interstitial Zn in amorphous SiBCN containing 8% H (charge state 0, averaged over the lowest-energy site in each cell) was studied in PBEsol on r2SCAN geometries (remark: not checked against measurements; the glass is a bond-switching model; the guest binds to a flaw of the glass in some cells; the glass settled further in some cells), where its formation energy in the Zn-rich limit (bulk Zn reference) equals -0.64 eV and its solution energy relative to an isolated Zn atom equals -2.22 eV. An O atom (bonded to 3 In; 2.91 Å from the defect) at an O vacancy holding one H (charge -1; as H on metal; the missing O was bonded to 3 In and 1 Ga; nearest metals Ga at 1.7 Å, In at 1.9 Å, In at 2.4 Å, In at 2.5 Å and In at 3.6 Å) in amorphous In-Ga oxide (In:Ga = 3:1) was studied in DFT-r2SCAN (remark: such values missed their lab check; a learned potential made the glass; it may ionize in a larger cell; metals trap two of the electrons, and in HSE06 such forms are almost never as stable as charge +1), where its C_Q(¹⁷O) equals 3.88 MHz and its ηQ equals 0.77. Within DFT-HSE06, an N vacancy near the interface of Si3N4 on the polar faces of GaN (2.2 Å into the amorphous Si3N4 from interface 2, the N face, (000-1), of GaN against Si3N4, at a site bonded to 3 Si) (remark: one site in one model; a metastable level; a nearby site is lower; a lower state of another sort isn't counted; its rebonding leaves an atom further out short of a bond; not converged with the cell's size; this method missed its lab check) is found to have a defect transition level (+3/+2) above EV of GaN of 1.72 eV, a conduction band minimum of GaN minus the (+3/+2) charge transition level of 1.49 eV, a (+3/+2) charge transition level above the VBM of amorphous Si3N4 of 1.37 eV and an energy from the +3/+2 transition level up to the amorphous Si3N4 CBM of 3.08 eV. A C atom (bonded to 3 H and N; one of 4 alike) of intact adsorbed W(NtBu)2(NMe2)2 on pristine ruthenium (0001) substrate (coverage 0.63 × 10¹⁴ cm⁻²) was studied in r2SCAN ΔSCF on r2SCAN+rVV10 geometries (remark: not checked against measurements; partly dissociated, with a bond stretched by over 18%; at best metastable, as a reacted form is lower), where its core-level C 1s binding-energy shift (relative to C bonded to 3 H and N in gaseous W(NtBu)2(NMe2)2, after adding the adsorbate-free surface's work function) equals -0.54 eV, its initial-state part of the C 1s shift (relative to C bonded to 3 H and N in gaseous W(NtBu)2(NMe2)2, after adding the adsorbate-free surface's work function) equals 1.58 eV and its final-state (screening) part of the C 1s shift (relative to C bonded to 3 H and N in gaseous W(NtBu)2(NMe2)2, after adding the adsorbate-free surface's work function) equals -2.12 eV.